{"formula": "K2Rh4P3", "sg": "I4/mmm, no. 139", "xc": "DFT-r2SCAN", "maximum phonon frequency ω_max at the Gamma point (no NAC) [cm^-1]": 395, "lowest optical phonon frequency [cm^-1]": 54, "frequency of K vibrating in phase with its periodic images [cm^-1]": 107}
{"formula": "KGaF3", "sg": "P-31m, no. 162", "xc": "DFT-r2SCAN", "maximum phonon frequency ω_max at the Gamma point (no NAC) [cm^-1]": 602, "dominant Raman peak position (120–400 cm⁻¹ window) [cm^-1]": 296, "scattering efficiency S of the strongest band at Raman shifts from 120 to 400 cm⁻¹ [10⁻⁹ per cm and steradian]": 26.1, "combined scattering efficiency of all Raman peaks from 120 to 400 cm⁻¹ (longitudinal optical phonons omitted) [10⁻⁹ per cm and steradian]": 70.1, "peak area of the strongest Raman mode in the 120–400 cm⁻¹ region normalized to the area of the entire spectrum [%]": 26}
{"formula": "Li2AgIn", "sg": "F-43m", "xc": "DFT-r2SCAN", "maximum phonon frequency ω_max at the Gamma point (no NAC) [cm^-1]": 346, "lowest optical phonon frequency [cm^-1]": 120, "root-mean-square vibrational frequency [cm^-1]": 219}
{"formula": "SeO2", "sg": "Pna21", "xc": "r2SCAN+rVV10", "maximum phonon frequency ω_max at the Gamma point (no NAC) [cm^-1]": 987, "dominant Raman peak position (700–1400 cm⁻¹ window) [cm^-1]": 926, "scattering efficiency S of the strongest band at Raman shifts from 700 to 1400 cm⁻¹ [10⁻⁹ per cm and steradian]": 915.8, "combined scattering efficiency of all Raman peaks from 700 to 1400 cm⁻¹ (longitudinal optical phonons omitted) [10⁻⁹ per cm and steradian]": 990.3, "peak area of the strongest Raman mode in the 700–1400 cm⁻¹ region normalized to the area of the entire spectrum [%]": 36}
{"formula": "CaZn5", "sg": "P6/mmm, no. 191", "xc": "DFT-r2SCAN", "maximum phonon frequency ω_max at the Gamma point (no NAC) [cm^-1]": 235, "lowest optical phonon frequency [cm^-1]": 87, "frequency of Ca vibrating in phase with its periodic images [cm^-1]": 172}
{"formula": "NaBaBi", "sg": "P-62m, no. 189", "xc": "r2SCAN+rVV10", "maximum phonon frequency ω_max at the Gamma point (no NAC) [cm^-1]": 173, "ν (strongest IR line) [cm^-1]": 78, "strength of the most intense infrared absorption line normalised to the summed strength of all lines [%]": 34, "IR intensity of the strongest mode [km/mol per formula unit]": 133, "summed intensity of all IR-active modes per unit volume [km/mol per Å³]": 3.60}
{"formula": "CaPbTi2O6", "sg": "R3, no. 146", "xc": "DFT-r2SCAN", "maximum phonon frequency ω_max at the Gamma point (no NAC) [cm^-1]": 813, "dominant Raman peak position (120–400 cm⁻¹ window) [cm^-1]": 279, "scattering efficiency S of the strongest band at Raman shifts from 120 to 400 cm⁻¹ [10⁻⁹ per cm and steradian]": 1652.6, "combined scattering efficiency of all Raman peaks from 120 to 400 cm⁻¹ (longitudinal optical phonons omitted) [10⁻⁹ per cm and steradian]": 4069.2, "peak area of the strongest Raman mode in the 120–400 cm⁻¹ region normalized to the area of the entire spectrum [%]": 28}
{"formula": "TaH2", "sg": "R3m", "xc": "DFT-r2SCAN", "maximum phonon frequency ω_max at the Gamma point (no NAC) [cm^-1]": 1567, "lowest optical phonon frequency [cm^-1]": 99, "vibrational frequency of H with all other atoms fixed [cm^-1]": 1251}
{"formula": "Li2LaAl", "sg": "Fm-3m", "xc": "DFT-r2SCAN", "maximum phonon frequency ω_max at the Gamma point (no NAC) [cm^-1]": 324, "lowest optical phonon frequency [cm^-1]": 154, "frequency of La vibrating in phase with its periodic images [cm^-1]": 96}
{"formula": "Li2YRh2", "sg": "I4/mmm, no. 139", "xc": "DFT-r2SCAN", "maximum phonon frequency ω_max at the Gamma point (no NAC) [cm^-1]": 464, "lowest optical phonon frequency [cm^-1]": 71, "root-mean-square vibrational frequency [cm^-1]": 235}
{"formula": "LaNiSbH2", "sg": "P63/mmc", "xc": "DFT-r2SCAN", "maximum phonon frequency ω_max at the Gamma point (no NAC) [cm^-1]": 1453, "lowest optical phonon frequency [cm^-1]": 90, "frequency of H vibrating in phase with its periodic images [cm^-1]": 1007}
{"formula": "GePoO4", "sg": "I4_1/amd, no. 141", "xc": "DFT-r2SCAN", "maximum phonon frequency ω_max at the Gamma point (no NAC) [cm^-1]": 837, "dominant Raman peak position (700–1400 cm⁻¹ window) [cm^-1]": 814, "scattering efficiency S of the strongest band at Raman shifts from 700 to 1400 cm⁻¹ [10⁻⁹ per cm and steradian]": 123.0, "combined scattering efficiency of all Raman peaks from 700 to 1400 cm⁻¹ (longitudinal optical phonons omitted) [10⁻⁹ per cm and steradian]": 190.2, "peak area of the strongest Raman mode in the 700–1400 cm⁻¹ region normalized to the area of the entire spectrum [%]": 14}